First-principles data

Compound, Symmetry, System, Method, Remark, Result
tetragonal BiIn2Te4, "P4/nnc, No. 126", -, r2SCAN+SOC, "The undoped crystal's own electrons and holes change the coefficient by 10 μV/K or more up to 10¹⁸ per cm³ at 900 K, and the second set's often at heavier doping and lower temperature too. Those values hang on the gap, and on giving electrons and holes the same relaxation time. r2SCAN usually makes a gap too narrow. HSE06 gives these bands a gap of 1.17 eV", intrinsic electrical conductivity divided by the relaxation time at 600 K 0.0012 ×10¹⁸ per Ω m s; intrinsic electrical conductivity divided by the relaxation time at 900 K 0.033 ×10¹⁸ per Ω m s
orthorhombic Ca2MgP2, "Cmc2_1, No. 36", temperature: 300 K, r2SCAN, -, frequency at which the normalised accumulated lattice thermal conductivity for 100 nm crystallites reaches 50% 82 cm^-1; frequency at which the normalised accumulated lattice thermal conductivity for 100 nm crystallites reaches 90% 218 cm^-1
tetragonal Sr2CaPN, "P4/mmm, No. 123", p-type carriers, r2SCAN+SOC, "The undoped crystal's own electrons and holes change the coefficient by 10 μV/K or more up to 10¹⁹ per cm³ at 900 K, and the second set's often at heavier doping and lower temperature too. Those values hang on the gap, and on giving electrons and holes the same relaxation time. r2SCAN usually makes a gap too narrow. HSE06 gives these bands a gap of 1.06 eV", 900 K Seebeck coefficient when doped to 1e+18 carriers per cubic centimeter 235 μV/K; 900 K Seebeck coefficient when doped to 1e+19 carriers per cubic centimeter 419 μV/K; 900 K Seebeck coefficient when doped to 1e+20 carriers per cubic centimeter 243 μV/K; 900 K Seebeck coefficient when doped to 1e+21 carriers per cubic centimeter 112 μV/K
Ba6Zn7F26, C2/m, -, r2SCAN, has imaginary modes, frequency of the most unstable phonon mode -52 cm^-1; maximum phonon frequency 496 cm^-1
NiTeO4, Imma, at 300 K, r2SCAN+U, -, third-order force as a percentage of the second-order force for classical thermal displacements 14; four-phonon share of heat-carrying phonon scattering in per cent 3; 100 × κC/(κP + κC) 2
tetragonal AgMg2InSe4, "I-42m, No. 121", electron carriers, r2SCAN+SOC, -, 600 K Seebeck coefficient when doped to 1e+18 carriers per cubic centimeter -362 μV/K; 600 K Seebeck coefficient when doped to 1e+19 carriers per cubic centimeter -178 μV/K; 600 K Seebeck coefficient when doped to 1e+20 carriers per cubic centimeter -56 μV/K
TmAgSn, P63mc, holes, r2SCAN+SOC, "The undoped crystal's own electrons and holes change the coefficient by 10 μV/K or more up to 10²⁰ per cm³ at 300 K, up to 10²¹ at 600 K and up to 10²¹ at 900 K, and the second set's often at heavier doping and lower temperature too. Those values, of which some even have their sign reversed, hang on the overlap, and on giving electrons and holes the same relaxation time. r2SCAN can close a real gap. In the DFT code and without spin-orbit coupling, HSE06 gives these bands no gap", 900 K Seebeck coefficient when doped to 1e+18 carriers per cubic centimeter -31 μV/K; 900 K Seebeck coefficient when doped to 1e+19 carriers per cubic centimeter -31 μV/K; 900 K Seebeck coefficient when doped to 1e+20 carriers per cubic centimeter -30 μV/K; 900 K Seebeck coefficient when doped to 1e+21 carriers per cubic centimeter 11 μV/K
Lu2(CN2)3, R-3c, -, r2SCAN, -, 1D u_rms(Lu) at 0 K 0.033 Å; 1D u_rms(C) at 0 K 0.059 Å; 1D u_rms(N) at 0 K 0.065 Å